DFT results

At the HSE06 level, the (001) Y3Cu2Zn4 surface (space group C2/m) (7.6 Å film) shows a vacuum work function of 3.62 eV.
At the PBEsol level, a (010) film of Hf4O (about 14 Å thick, with Zr for the outermost Hf) shows a vacuum work function of 3.34 eV.
According to r²SCAN, the (100) surface of V4Ru4Ni5 (space group I4/m) (13.8 Å film) has a vacuum work function of 4.25 eV.
At the optB88-vdW level, the (100) Ca2Pd3Sb2 surface (space group C2/m) (5.0 Å film) shows a vacuum work function of 3.52 eV.
At the HSE12 level, the (11-20) surface of FeCo5Pd2 (space group P3m1) (6.4 Å film) (remark: doubtful: the cells may be in different spin or electronic states, so their differences needn't come from the stated change) shows a vacuum work function of 4.32 eV.
At the MS-B86bl level, the (010) Ba2AgCu surface (space group P2_1/m) (9.3 Å film) shows a vacuum work function of 2.27 eV.
According to r2SCAN+rVV10, the (001) BaNiGa2 surface (space group Cmcm) (7.1 Å film) has a vacuum work function of 3.39 eV.
At the PBEsol level, the (11-20) surface of MoCrC (space group P3m1) (7.3 Å film) shows a vacuum work function of 4.15 eV.